DFT results

formula	case	theory	remark	Fermi-referenced Mo 3d5/2 XPS binding energy calibrated to a single measured peak [eV]	ΔBE(Mo 3d5/2) vs. the substrate peak [eV]
Mo(110), with half a layer of O in threefold hollows (2×1)	surface Mo atom (bonded to O and 10 Mo, and to N of the adsorbate; 1.0 Å below the adsorbate-free surface's top heavy atom) beside intact adsorbed BuNH2, coverage 0.89 per nm²	PBEsol ΔSCF on r2SCAN+rVV10 geometries	its lab check passed, but had no case like this	228.09	0.19